Q: What does WC give for a (001)-oriented surface of tetragonal InSn2 (#139) (22.1 Å thin film)?
A: The density of states within about 0.2 eV of the Fermi energy is 0.526 states/eV per atom.

Q: What does DFT (PBEsol) give for a (001)-oriented slab of aluminium (approximately 12 Å thick, with Nb on the outermost Al sites)?
A: The density of states within about 0.2 eV of the Fermi energy is 0.877 states/eV per atom.

Q: What does hybrid DFT (HSE06) give for beta-uranium disilicide (remark: doubtful: the cells may be in different spin or electronic states, so their differences needn't come from the stated change)?
A: The density of states within about 0.2 eV of the Fermi energy is 0.427 states/eV per atom, the near-E_F spin polarization is -19.26 % and the largest single-site spin moment (m_max) is 2.079 Bohr magnetons.

Task: estimate the DFT (LDA) result for the (010) surface of Y6PSe3S2 (C2/m) (17.7 Å film).
Answer: density of states within about 0.2 eV of the Fermi energy 0.462 states/eV per atom

Task: estimate the hybrid DFT (HSE06) result for a (001)-oriented surface of monoclinic Zr2NiCu (#11) (5.9 Å thin film).
Answer: density of states within about 0.2 eV of the Fermi energy 0.715 states/eV per atom

Q: What does DFT (r2SCAN) give for a (001)-oriented surface of tetragonal BaPd4Ge4 (#87) (7.2 Å thin film)?
A: The density of states within about 0.2 eV of the Fermi energy is 0.517 states/eV per atom.

Task: estimate the DFT (r2SCAN) result for In2Te3 (R-3c).
Answer: density of states within about 0.2 eV of the Fermi energy 0.117 states/eV per atom

Task: estimate the DFT (r2SCAN) result for a (101)-oriented surface of tetragonal Ti4Fe5Ga (#123) (11.4 Å thin film) (remark: doubtful).
Answer: density of states within about 0.2 eV of the Fermi energy 0.467 states/eV per atom, near-E_F spin polarization -0.70 % and largest single-site spin moment (m_max) 3.035 Bohr magnetons

Q: What does r²SCAN+SOC give for a (10-10)-oriented surface of Hf2AlN MAX phase (#194) (13.7 Å thin film)?
A: The density of states within about 0.2 eV of the Fermi energy is 0.525 states/eV per atom.

Task: estimate the DFT (r2SCAN) result for a (100)-oriented slab of BaMnN3 (film thickness ~8 Å, plane indexed on the ordered lattice, Re replacing the outermost Mn atoms).
Answer: density of states within about 0.2 eV of the Fermi energy 0.397 states/eV per atom

Task: estimate the MVS result for a (110) film of MoRu2Al (about 8 Å thick).
Answer: density of states within about 0.2 eV of the Fermi energy 0.731 states/eV per atom

Q: What does PBEsol+D3 give for a (100)-oriented surface of tetragonal Ag2Sn (#139) (7.3 Å thin film)?
A: The density of states within about 0.2 eV of the Fermi energy is 0.400 states/eV per atom.

Q: What does optB86b-vdW give for a (100)-oriented slab of MoFePtNi (approximately 7 Å thick, with Ru on the outermost Fe sites) (remark: doubtful)?
A: The density of states within about 0.2 eV of the Fermi energy is 1.148 states/eV per atom, the near-E_F spin polarization is -9.40 % and the largest single-site spin moment (m_max) is 1.970 Bohr magnetons.

Q: What does DFT (LDA) give for the (11-20) surface of Ba2AuCu (R3m) (9.1 Å film)?
A: The density of states within about 0.2 eV of the Fermi energy is 0.520 states/eV per atom.

Q: What does DFT (r2SCAN) give for a (110)-oriented slab of NbPt2 (thickness ≈ 10 Å)?
A: The density of states within about 0.2 eV of the Fermi energy is 0.550 states/eV per atom.

Q: What does DFT (PBEsol) give for a (110)-oriented surface of Heusler TiPd2Sn (#225) (4.5 Å thin film)?
A: The density of states within about 0.2 eV of the Fermi energy is 1.166 states/eV per atom.

Q: What does EV93 give for a (110)-oriented slab of Au8Sb (approximately 13 Å thick, with Ag on the outermost Au sites)?
A: The density of states within about 0.2 eV of the Fermi energy is 0.345 states/eV per atom.

Task: estimate the r²SCAN+D3(BJ)-ATM+SOC result for ZrTa2Si2 (P4/mbm).
Answer: density of states within about 0.2 eV of the Fermi energy 0.214 states/eV per atom

Q: What does HISS give for the (100) surface of Pt5Sn (C2/m) (16.7 Å film)?
A: The density of states within about 0.2 eV of the Fermi energy is 0.595 states/eV per atom.

Task: estimate the HISS result for orthorhombic AgCu2Al (#59).
Answer: density of states within about 0.2 eV of the Fermi energy 0.262 states/eV per atom

Task: estimate the DFT (r2SCAN) result for Mg4SnSb (P4/mmm).
Answer: density of states within about 0.2 eV of the Fermi energy 0.414 states/eV per atom

Task: estimate the DFT (r2SCAN) result for the (110) surface of Ti4Ga5Sn (P4/m) (17.9 Å film).
Answer: density of states within about 0.2 eV of the Fermi energy 0.635 states/eV per atom

Task: estimate the DFT (PBEsol) result for the (001) surface of RhCo (C2/m) (12.9 Å film).
Answer: density of states within about 0.2 eV of the Fermi energy 1.586 states/eV per atom, near-E_F spin polarization -10.06 % and largest single-site spin moment (m_max) 1.859 Bohr magnetons

Q: What does BLYP give for a (10-10)-oriented slab of Fe2Ge (thickness ≈ 11 Å)?
A: The density of states within about 0.2 eV of the Fermi energy is 0.816 states/eV per atom, the near-E_F spin polarization is -55.84 % and the largest single-site spin moment (m_max) is 2.455 Bohr magnetons.